At the HSE06 (partly with r²SCAN force constants) + T-matrix level, zinc at an interstitial site in C (carbon) [No. 227] (neutral) (remark: not checked against measurements; from a small supercell, whose images affect the defect strongly) shows a resonance frequency for phonon scattering of 7.1 THz. According to r²SCAN + T-matrix, ruthenium at the silicon position in 3C-silicon carbide (neutral) (remark: not checked against measurements) has a resonance frequency for phonon scattering of 4.5 THz. At the HSE06 (partly with r²SCAN force constants) + T-matrix level, Mn on Al's site in α-Al2O3 [R-3c] (charge -1, 5 unpaired electrons) (remark: not checked against measurements; the defect's scattering is probably a little low; a weak resonance can come from the cell's size; leaves out scattering by the defect's spin or reorientation) shows a resonance frequency for phonon scattering of 5.2 THz. According to r²SCAN + T-matrix, interstitial Ag in diamond cubic Si [Fd-3m] (charge +1) (remark: not checked against measurements) has a resonance frequency for phonon scattering of 2.0 THz. At the PBEsol (partly with r²SCAN force constants) + T-matrix level, tin at the indium position in zinc-blende indium phosphide [No. 216] (charge +1) (remark: not checked against measurements; the defect's scattering is probably a little low; a weak resonance can come from the cell's size) shows a resonance frequency for phonon scattering of 2.7 THz.